{"compound": "Au₅Pd₅Sc₂", "space_group": "C2/m, monoclinic", "method": "rVV10", "density of states within about 0.4 eV of the Fermi level [states/eV per atom]": 0.328}
{"compound": "L12 Fe₃Ge", "system": "Bi_{Ge}, 1-in-8 replacement", "method": "MS-B86bl", "density of states within about 0.4 eV of the Fermi level [states/eV per atom]": 0.668, "spin polarisation near the Fermi level [%]": -19.48, "net spin moment of the cell [μB]": 53.53, "largest spin moment on one atom [μB]": 2.290}
{"compound": "BaGa₅Sc₄", "space_group": "P4/mmm, tetragonal", "method": "r²SCAN", "density of states within about 0.4 eV of the Fermi level [states/eV per atom]": 0.551}
{"compound": "FeRhTaZn", "space_group": "F-43m, cubic", "method": "PBEsol", "density of states within about 0.4 eV of the Fermi level [states/eV per atom]": 0.318}